r2SCAN gives diffusion of the Al self-interstitial along the coincidence interface of RuAl(110) with Si-terminated 3C-SiC(111) (matched at 13:20 surface cells, rotated by 16.1°, SiC strained by 0.8% and -1.3%) (remark: this method missed its lab check; an idealized interface; the defect's lowest form includes an antisite, and might come apart) an energy of the defect at the boundary minus that of the same defect in bulk RuAl of -3.20 eV.